Formula, Space group, System, Functional, Remark, Result
Nb4N3, "I4/mmm, tetragonal", -, r2SCAN+rVV10 on rescaled r2SCAN geometries, -, heat of formation -1.21 eV per atom
V_O–F complex near the a-Al2O3/β-Ga2O3(-201) interface, -, "0.7 Å deep in a-Al2O3, measured from interface 2", DFT (r2SCAN), one site in one model; a lower structure may be missing; not checked against measurements, "passivation reaction energy (negative if exothermic) exchanging atoms with F2 molecules (Fermi level at mid-gap of β-Ga2O3) -4.27 eV; passivation reaction energy (negative if exothermic) from HF, releasing 1/2 H2 (Fermi level at mid-gap of β-Ga2O3) -1.45 eV"
Ta-site Be in amorphous Ta4N5, -, site-averaged, DFT (r2SCAN), not checked against measurements; a learned potential made the glass; some hops differ from the host atom's; only 1 site gave a value; sites were chosen for an easy hop of the host's atom, "vacancy binding energy, E_b, with a neighbouring Ta vacancy (positive if attractive) 0.23 eV"
one H atom on free-standing monolayer h-BN with a Stone–Wales defect, -, "the relaxed defect's two sides differ, and one is called the upper, at its deepest site", r2SCAN+rVV10, bonds of the sheet break open; new bonds form within the sheet; the atom heals the defect, guest height above the sheet's central plane 1.43 Å; partial charge on H (Bader) 0.20 e; magnetic moment of H inside the projector-augmented-wave sphere 0.08 μB; distance from the guest H to the nearest N atom in the sheet 1.13 Å; maximum atomic displacement in the sheet 1.04 Å; total magnetization 1 μB
reaction Mo(CH2CHCH2)Cp(CO)2* + O* → Mo(CH2CHCH2)(CO)2* + cyclo[CH(O)CHCHCHCH]* on Mo(111), -, -, optB88-vdW//rev-vdW-DF2, "the same calculation in rev-vdW-DF2 missed its lab check; the barrier may be far too high, as the path may not begin at the reactant's lowest pose; only an estimate, as no saddle converged", activation barrier from reactants adsorbed at infinite separation 1.86 eV
the gas-phase ligand exchange GaHF2 + AlH3 → GaH2F + AlH2F, -, -, CCSD(T)//ωB97X-D3(BJ), not checked against measurements, Δ_rH(298 K) -102.0 kJ/mol
Sn segregated at the Σ9 (114)[1-10] symmetric tilt grain boundary in fcc Rh, -, "on the Rh site under the strongest compression, 1 solute/1.23 nm²", DFT (r2SCAN), this method missed its lab check, segregation energy relative to a substitutional site in bulk Rh (negative = favorable segregation) 0.12 eV
ordered In0.5Al0.5P, "P-4m2, tetragonal", point defect Ni_Al, DFT (r2SCAN), this charge state isn't settled, "nearest-neighbor Ni-P distance (charge state +1) 2.23 Å; distance of the Ni atom from the lattice site, charge +1 0.01 Å"
low-density amorphous InGaZnO4 (4.75 g/cm³), -, "In atom (neighbours O at 2.15, 2.17, 2.20, 2.21, 2.35 and 2.55 Å; H at 2.33 Å; nearest metal Ga at 3.07 Å; 2.15 Å from the defect) at an O vacancy holding one H (charge 0; as H on metal; the missing O was bonded to 1 In and 3 Zn; nearest metals Zn at 1.8 Å, Zn at 1.9 Å, In at 2.1 Å, Zn at 2.3 Å and Zn at 3.4 Å)", LAK on r2SCAN geometries, a learned potential made the glass; this form is never the stable one in HSE06, N_s↑ − N_s↓ in the atom's PAW sphere 0.003 electrons; p-electron spin moment of the atom within its PAW sphere 0.001 electrons; n_d↑ − n_d↓ in the atom's PAW sphere 0.001 electrons
zincblende ZnS(110) surface with one H2S adsorbed per surface Zn atom and 1/3 of the molecules dissociated to SH + H, -, "band of the symmetric Si-C stretch of CH3 bonded to Si (one mode per cell) at the reacting site after the step S-H* + SiMe3(NMe2) → S-SiMe3* + HNMe2, in-plane cell area of 1.2 nm²", DFT (PBEsol), the product may have lower forms, wave number (harmonic) 618 cm^-1
hydroxylated monoclinic ZrO2(-111) surface (4.5 bridging OH/nm²), -, "Br atom (bonded to Hf, and to Zr of the surface; accepting an H bond from O; one of 2 alike) of intact adsorbed HfBr4, coverage = 0.75/nm2", r2SCAN ΔSCF on r2SCAN+rVV10 geometries, not checked against measurements; a bond of the surface opens, Br 3d5/2 BE shift (reference: Br attached to Hf in HfBr4 vapor) -2.46 eV; initial-state contribution to the bromine 3d5/2 chemical shift from bromine bonded to hafnium in HfBr4 vapour -1.26 eV; final-state term of ΔBE(Br 3d5/2) vs. gas-phase HfBr4 (reference Br bonded to Hf) -1.20 eV
Ti2AlN, P63/mmc, Rh on Al's site, DFT (r2SCAN), -, partial charge on rhodium from Bader analysis -2.21 e; local magnetic moment on Rh 0 μB; relaxation volume ΔV_rel -0.9 Å3; nearest Rh–Ti separation 2.83 Å; nearest Rh–Al separation 2.87 Å
"aqueous oxidation of the Ge-Si bond of Ge(OH)-Si at a corner of a ten-atom cage cut from silicon and capped with H, as on a (111) face, with Si elsewhere (a cluster model of SiGe) by HO2⁻", -, multistep oxidation in 1 M etchant with 3 extra explicit solvent waters, r2SCAN-D4/SMD//B3LYP-D4, this method missed its lab check; the change with temperature is unreliable; ωB97M-V's barriers for Ge and SiGe are far above those from measured etch rates, base-10 logarithm of the per-bond Eyring rate in s⁻¹ at 80 °C and an etchant concentration of 1 mol L⁻¹ 7.8
pristine (001) facet of C54-type TiSi2, -, "O atom (bonded to C, and to Ti of the surface) of intact adsorbed Mo(CO)6, coverage = 0.64/nm2", RPBE ΔSCF on r2SCAN+rVV10 geometries, "not checked against measurements; the thin slab distorts; the surface is metastable, as it has a lower form; at best metastable, as a reacted form is lower", O 1s XPS chemical shift (work function of the adsorbate-free surface added) from O bound to C in gas-phase molybdenum hexacarbonyl -3.62 eV
V_N–2F complex near the interface of Si3N4 on the polar GaN faces, -, "interface 1 (Si3N4 on Ga-polar GaN(0001)), 1.4 Å into the GaN", hybrid DFT (HSE06), one site in one model; one charge is only metastable; the defect moves or rebonds away from this site; this method missed its lab check, +1/0 trap level above the GaN valence band edge 3.35 eV
rutile TiO2, P42/mnm, "Ga on Ti's site next to a vacancy of O, charge +2, spin 1/2, about C1 symmetry, nucleus: O with 1 Ga at 2.02 Å and 2 Ti at 2.14 to 2.18 Å, with the most spin", hybrid DFT (HSE06), -, ¹⁷O A-tensor eigenvalue of smallest magnitude 77.5 MHz; ¹⁷O HFC principal value A_ii (second largest in magnitude) 79.3 MHz; oxygen-17 hyperfine interaction tensor eigenvalue farthest from zero -319 MHz; core correction A_1c to the ¹⁷O Fermi-contact hyperfine coupling 114 MHz
OH⁻-mediated Zr–O bond scission in the ZrO2 model cluster Zr(OH)3-OZr(OH)3 in water, -, "without additional explicit water molecules, etchant 1 mol L⁻¹, hydrolysis route", r2SCAN-D4/SMD//B3LYP-D4, "this method missed its lab check; the change with temperature is unreliable; the metal has fewer neighbors than in many solids, so may react far more easily than its film; the metal may hold too few waters; with so few waters the barrier may be far off; ωB97M-V's barriers on metals are below measured ones; forms with a further bridge, which can be much lower, were left out", base-10 logarithm of the per-bond Eyring rate in s⁻¹ at 80 °C and an etchant concentration of 1 mol L⁻¹ 1.5
CH3C(C)CH2(ads) → CH2C(C)CH2(ads) + H(ads) on Al-terminated D023-ZrAl3(110), -, -, harmonic transition-state theory on optB88-vdW//rev-vdW-DF2, the same calculation in rev-vdW-DF2 missed its lab check on barriers, "log10(k_f/s⁻¹) at 200 °C 2.0; log10(k_f/s⁻¹) at 300 °C 3.9; log10(k_f/s⁻¹) at 400 °C 5.3; log10 k_b (s⁻¹ per site, unit coverages) at 300 °C 3.1"
H2O2 adsorbed on Ir(111) precovered with 1.9 (EtCp) per nm², -, 1.61 nm² cell, RPBE//rev-vdW-DF2, the same calculation in rev-vdW-DF2 missed its lab check on clean surfaces; the clean surface's cell may differ in width; it binds differently on the clean surface, adsorption energy penalty vs. the clean surface (positive = weaker binding) 0.25 eV
otherwise H-terminated diamond(111), -, "reaction CH3* + H* → CH4(g) (recombinative desorption) at two neighbouring top atoms (C-CH3 and C-H), in-plane supercell area of 0.88 nm²", r2SCAN+rVV10, charges from the smooth valence density, QTAIM charge on the reacting H atom at the transition state 0.13 e
CrF3(01-12) at its fivefold site, -, "reaction Cr(acac)3* → Cr vacancy + Cr(acac)3(g) at a top Cr atom (originally bonded to 5 F), 1.27 nm² cell", rev-vdW-DF2//r2SCAN+rVV10, not checked against measurements; a state may be metastable; crowded by its periodic images; includes a rearrangement of the surface; its electronic state is in doubt, energy required for desorption of the etch product 2.92 eV
RuAl (ruthenium aluminide), "Pm-3m, cubic", "I bound to the Al vacancy, 8 Ru and 6 Al around the iodine atom", PBEsol on rescaled r2SCAN geometries, "not checked against measurements; the lowest interstitial has a host atom off its site, which may take a high barrier to reach; the small cell strains the interstitial, raising its energy; the lone vacancy reconstructs, with one Ru atom moved from its own site to a site of Al", "interstitial I–vacancy binding energy without zero-point correction (positive = attractive) 8.82 eV; I–vacancy binding energy (relative to interstitial I, positive for attraction, with r2SCAN ZPE correction) 8.82 eV"
amorphous In-Ga-Zn oxide (In:Ga:Zn = 2:1:3), -, "Zn atom (neighbours O at 1.98, 2.16, 2.17, 2.25 and 2.37 Å; H at 1.74 Å; nearest metal Zn at 2.48 Å; 1.74 Å from the defect) at an O vacancy holding one H (charge +1; as H on metal; the missing O was bonded to 1 In, 1 Ga and 2 Zn; nearest metals Zn at 1.8 Å, Zn at 1.9 Å, In at 2.2 Å, Ga at 2.3 Å and Zn at 3.4 Å)", LAK ΔSCF on r2SCAN geometries, "not checked against measurements; a learned potential made the glass; without the cell's charged background, about 0.2 eV higher per unit of positive charge", Zn 2p core-level shift (CLS) from the mean Zn binding energy in the pristine film 0.15 eV
protonolysis reaction SiBr4(g) + PH3(g) → PH2SiBr3(g) + HBr(g), -, -, transition-state theory with Eckart tunneling on PBE0-D3(BJ)//ωB97X-D3(BJ), the same calculation in ωB97M-V missed its lab check on rates, "log10 k at 100 °C (high-pressure limit, k in cm³ molecule⁻¹ s⁻¹) -30.6; log10 k at 200 °C (high-pressure limit, k in cm³ molecule⁻¹ s⁻¹) -27.0; log10 k at 300 °C (high-pressure limit, k in cm³ molecule⁻¹ s⁻¹) -24.5; log10 k at 400 °C (high-pressure limit, k in cm³ molecule⁻¹ s⁻¹) -22.8"
amorphous In-Ga-Zn oxide (In:Ga:Zn = 3:1:1), -, "In atom (bonded to 6 O; 3.74 Å from the defect) at an O vacancy holding one H (charge -1; as H on metal; the missing O was bonded to 4 In; nearest metals In at 2.2 Å, In at 2.3 Å, In at 2.5 Å, In at 2.6 Å and Ga at 3.5 Å)", DFT (r2SCAN), "not checked against measurements; a learned potential made the glass; it may ionize in a larger cell; metals trap two of the electrons, and in HSE06 such forms are almost never as stable as charge +1; without the cell's charged background, about 0.2 eV higher per unit of positive charge; with the core hole its sign may differ", initial-state contribution to the In 1s binding energy shift from the average over In atoms in the defect-free film 0.17 eV; initial-state indium 1s core-electron binding energy minus that of the same atom without the defect 0.12 eV
"SiH2Cl2* dissociating to SiH2Cl* and Cl* on δ-Ni2Si(100) (b < a < c), Ni-terminated and precovered with 22.9 Ni/nm²", -, in-plane cell area 1.05 nm², harmonic transition-state theory on r2SCAN+rVV10//rev-vdW-DF2, "the same calculation in rev-vdW-DF2 missed its lab check on clean surfaces' barriers; may include the slab's own magnetism; the path may rise further; only an estimate, as no saddle converged; further bonds break past the saddle", "log10 k_b (s⁻¹ per site, unit coverages) at 300 °C -8.9; log10 of the reactive uptake coefficient per gas-surface collision at T = 300 °C 0.0"
clean Si0.5Ge0.5(001)(2×1), -, "gain peak (mostly the symmetric Si-H stretch of SiH2 bonded to two Si) in the infrared difference spectrum (after less before, reacting groups only, field normal to the surface, 20 cm-1 line width) of the step Si2H6(g) → Si2H5* + H* (at the two atoms of one dimer (bare Si and bare Si)), in-plane cell area of 2.5 nm²", r2SCAN+rVV10, not checked against measurements; the product may have lower forms, increase in infrared intensity per cell (equivalent single line of the same height) 19 km/mol
"amorphous mixed oxide of indium, gallium and zinc in the atomic proportions 1:4:1", -, "O atom (bonded to 1 In, 2 Ga and 1 Zn; 2.72 Å from the defect) at an O vacancy holding one H (charge +1; as H on metal; the missing O was bonded to 3 Ga and 1 Zn; nearest metals Ga at 1.8 Å, Ga at 2.0 Å, Ga at 2.4 Å, Zn at 2.6 Å and Ga at 3.6 Å)", DFT (r2SCAN), such values missed their lab check; a learned potential made the glass, ¹⁷O NMR quadrupolar coupling parameter C_Q -2.05 MHz; EFG asymmetry parameter η 0.77
bare Cu(100), -, "C atom (bonded to 3 H and C; one of 2 alike) of intact adsorbed iPrOH, coverage 0.99 per nm²", PBEsol ΔSCF on r2SCAN+rVV10 geometries, not checked against measurements; the hole is probably overscreened in this small cell, "core-level C 1s binding-energy shift (relative to C bonded to 3 H and C in gaseous iPrOH, a mean over 2 such atoms, after adding the adsorbate-free surface's work function) -0.46 eV"
bare monoclinic-phase HfO2 (001) substrate, -, "O atom (bonded to O, and to 2 Hf of the surface) of intact adsorbed O3, coverage = 0.95/nm2", r2SCAN ΔSCF on r2SCAN+rVV10 geometries, "its lab check passed, but had no case like this; the surface is metastable, as it has a lower form; at best metastable, as a reacted form is lower; a bond of the surface opens; less sure, as electrons probably drifted into a level that the hole pulls down", binding energy E_b of the oxygen 1s level with respect to the vacuum level of the surface without adsorbates (calibrated to one measured line) 537.47 eV; O 1s relative binding energy (substrate line set to zero) 1.43 eV; ΔBE_final(O 1s) vs. substrate peak -0.05 eV
step Ru(acac)2(CO)2* → Ru(acac)(CO)2* + acac* on an Ru(0001) slab carrying 15.7 preadsorbed Zn per nm², -, "1.59 nm² cell, acac: acetylacetonate", harmonic transition-state theory on optB88-vdW//rev-vdW-DF2, "the same calculation in rev-vdW-DF2 missed its lab check on clean surfaces' barriers; DFT didn't follow the whole path; may be too fast, as any rise to the separated fragments isn't counted", log10(k_f/s⁻¹) at 200 °C 3.0; log10(k_f/s⁻¹) at 300 °C 4.7; log10(k_f/s⁻¹) at 400 °C 5.9; log10 of the reactive uptake coefficient per gas-surface collision at T = 300 °C -8.3
"gas-phase dissociation Co(acac)(C4H6) → Co(acac) + 1,3-C4H6", -, "acac: acetylacetonato, ligand: butadiene", B2GP-PLYP-D3(BJ)//ωB97X-D3(BJ), not checked against measurements; spin-contaminated; an electronic state is unsure, BDE(0 K) 2.05 eV